{"formula": "gas-phase dissociation GaMe2(NMe2)⁺ → GaMe2 + NMe2⁺ (rearranged)", "xc": "ωB97M-V//ωB97X-D3(BJ)", "remark": "not checked against measurements", "D(0 K) [eV]": 1.74}
{"formula": "gas-phase dissociation MnCp(CO)2(CNMe)⁺ → MnCp(CO)2⁺ + CNMe", "case": "CNMe: methyl isocyanide", "xc": "ωB97M-V//ωB97X-D3(BJ)", "remark": "not checked against measurements; far from the other functionals; the double hybrid and the other functionals disagree; a ground state's spin is unsure", "D(0 K) [eV]": 1.97}
{"formula": "gas-phase dissociation WO2(OtBu)2⁺ → WO(OtBu)2 + O⁺", "xc": "ωB97M-V//ωB97X-D3(BJ)", "remark": "not checked against measurements", "D(0 K) [eV]": 10.98}
{"formula": "the gas-phase dissociation Cr(CO)4(PF3)⁻ → Cr(CO)4⁻ + PF3", "xc": "ωB97M-V//ωB97X-D3(BJ)", "remark": "not checked against measurements", "D(0 K) [eV]": 2.14}